First-principles data

According to harmonic transition-state theory on optB88-vdW//rev-vdW-DF2, CH$_3$CCH$_3$* → CH$_3$CCH$_2$* + H* on the Ni/Si-terminated NiSi(010) surface (lattice parameters b < a < c) (remark: the same calculation in rev-vdW-DF2 missed its lab check on barriers; the barrier may be too low, as DFT didn't follow the whole path) has a 200 °C forward rate constant, log10(k/s⁻¹) of 3.2, a 300 °C forward rate constant, log10(k/s⁻¹) of 4.9, a 400 °C forward rate constant, log10(k/s⁻¹) of 6.0 and a log10 of the reverse rate constant in s⁻¹ at 300 °C, per site at unit coverages of 4.8.
According to HSE06, a near-interface oxygen vacancy in the Al$_2$O$_3$/As-terminated GaAs(001) stack (2.5 Å into the amorphous Al2O3 from interface 1, the upper As-terminated (001) face of GaAs against Al2O3, total charge +1, reaction: H in the O vacancy → the vacancy + H on a nearby anion) (remark: one path at one site in one model; the products have a lower arrangement; not checked against measurements) has a barrier height for the reverse reaction of 0.69 eV and an energy of the final state relative to the initial state of 1.41 eV.
According to r²SCAN, an O atom (bonded to 4 Ga; 3.44 Å from the defect) at interstitial H (charge -1; as a hydroxyl; nearest metals Ga at 2.4 Å, Ga at 2.5 Å, Ga at 2.5 Å, Ga at 2.7 Å and Ga at 2.8 Å) in amorphous ternary oxide containing indium and gallium in a mole ratio of 1 to 5 (remark: such values missed their lab check; a learned potential made the glass; metals trap two of the electrons, and in HSE06 such forms are almost never as stable as charge +1) has a ¹⁷O quadrupolar coupling constant C_Q of -2.82 MHz and a η$_Q$ of 0.32.
According to HSE06, the Si$_{Hf}$–Si$_{Hf}$ pair in ferroelectric orthorhombic hafnium dioxide (charge +1, spin 1/2, about C1 symmetry, nucleus: Hf with 7 O at 2.09 to 2.26 Å, 3.71 Å from the atom with the most spin) (remark: a lower, rearranged state exists; the electron may be partly the host's own; the isotropic part lacks core polarization) has a ¹⁷⁷Hf HFC principal value A$_{ii}$ (lowest in magnitude) of -3.76 MHz, a hafnium-177 hyperfine interaction tensor eigenvalue with the middle absolute value of -4.40 MHz and a ¹⁷⁷Hf HFC principal value A$_{ii}$ (greatest in magnitude) of -4.50 MHz.